First-principles data

When Ba2LiNaSb2 in Pmma, no. 51 is calculated with r2SCAN+rVV10, the effective hole mass mh* along the direction of largest mass is 0.57 m_0, the hole DOS mass is 0.32 m_0, the energy separation between the highest and second-highest valence bands at the VBM k-point is 0.21 eV, the minimum VB1–VB2 splitting over states near the VBM is 0.14 eV, the electron–hole directional contrast is 7.9 and the average effective mass of the heavier carrier is 0.40 m_0. When CdCu in Pm-3m, no. 221 is calculated with isotropic Eliashberg theory in PBEsol, the isotropic Eliashberg Tc is 0.0 K. When PbLi2O3 in C2/c, no. 15 is calculated with r2SCAN, the effective mass of electrons is 0.38 m_0. When SnTi2BaO6 in R3m, no. 160 is calculated with HSE06, the calculated minimum direct energy gap is 2.83 eV.